Calculations on Gd₄Mo₄O₁₁(010) (space group Pbam) (Gd termination above Gd and 4 O) with r2SCAN+U yield a m_loc of the uppermost Gd sites of 6.74 μ_B and a m_loc of the uppermost Mo sites of 1.27 μ_B.